CaZn<sub>2</sub> in Imma | r²SCAN+rVV10 | density: 4.66 g/cm³ | energy above competing phases: -34 meV/atom | cohesive energy: 2.17 eV/atom | states at Fermi level: 0.46 per eV per atom
Ti<sub>2</sub>O<sub>3</sub>(TeO<sub>3</sub>) in P31m | r²SCAN | density: 4.66 g/cm³ | energy above competing phases: 53 meV/atom | cohesive energy: 5.71 eV/atom